Calculated properties

Q: What does PBE give for WMoIr3Al7 (space group P312)?
A: The electronic density of states near the Fermi level (within about 0.4 eV) is 0.630 states/eV per atom.